We ran r2SCAN on Zr2Pd2GaBi (I-42d) and found that its bandgap pressure coefficient αP is 6.5 meV/GPa, its calculated change in band gap per unit volumetric strain is -0.79 eV, its calculated volume deformation potential of the minimum direct band gap is -0.79 eV and its bulk modulus (K) is 122 GPa. We ran r2SCAN on triclinic Ba3Nb2O18P4 (P-1) and found that its bandgap pressure coefficient αP is 35.5 meV/GPa, its calculated change in band gap per unit volumetric strain is -1.81 eV, its calculated volume deformation potential of the minimum direct band gap is -1.64 eV and its bulk modulus (K) is 51.1 GPa. We ran r2SCAN+U on triclinic B2MgMnO5 (P-1) and found that its bandgap pressure coefficient αP is 18.7 meV/GPa, its calculated change in band gap per unit volumetric strain is -2.15 eV, its calculated volume deformation potential of the minimum direct band gap is -2.02 eV, its slope of ln(magnetic moment) vs. ln(volume) is 0.07 and its bulk modulus (K) is 115 GPa. When tetragonal Bi3FSr5 (I4/mcm) is calculated with r2SCAN+rVV10, the bandgap pressure coefficient αP is 42.2 meV/GPa, the calculated change in band gap per unit volumetric strain is -1.45 eV, the calculated volume deformation potential of the minimum direct band gap is -1.45 eV and the bulk modulus (K) is 34.4 GPa. When Ba2SnS4 (Pna21) is calculated with r2SCAN+rVV10, the bandgap pressure coefficient αP is 33.4 meV/GPa, the calculated change in band gap per unit volumetric strain is -1.19 eV, the calculated volume deformation potential of the minimum direct band gap is -1.19 eV and the bulk modulus (K) is 35.7 GPa. We ran r2SCAN on monoclinic As2CaHK3O8 (C2/m) and found that its bandgap pressure coefficient αP is 80.1 meV/GPa, its calculated change in band gap per unit volumetric strain is -4.20 eV, its calculated volume deformation potential of the minimum direct band gap is -4.20 eV and its bulk modulus (K) is 52.4 GPa. When trigonal Bi2O2S (P-3m1) is calculated with r2SCAN, the bandgap pressure coefficient αP is 0.9 meV/GPa, the calculated change in band gap per unit volumetric strain is -0.09 eV, the calculated volume deformation potential of the minimum direct band gap is -0.82 eV and the bulk modulus (K) is 105 GPa. We ran r2SCAN on trigonal O6PtRhSb (P-31c) and found that its bandgap pressure coefficient αP is 13.3 meV/GPa, its calculated change in band gap per unit volumetric strain is -2.68 eV, its calculated volume deformation potential of the minimum direct band gap is -2.63 eV and its bulk modulus (K) is 202 GPa.